rev-vdW-DF2//r2SCAN+rVV10 gives dicobalt hexacarbonyl tert-butylacetylene adsorbed on a full inhibitor layer of (dimethylamino)trimethylsilane (bound by SiMe3(NMe2) → SiC5H14N* + ½ H2; 1.9 per nm²) on bare ruthenium(0001) (1.57 nm² cell) (remark: not checked against measurements; it binds more strongly between the inhibitors) a molecular adsorption energy (negative if bound) of -0.54 eV.